| compound | symmetry | case | functional | CBM effective mass [m_0] |
|---|---|---|---|---|
| Cd4 Ge1 O8 Si1 | P2/m | in the unit cell of Cd4SnSiO8 | DFT-r2SCAN | 0.18 |
| CGa4Cl6O | R3m | - | r2SCAN+D3(BJ) | 1.24 |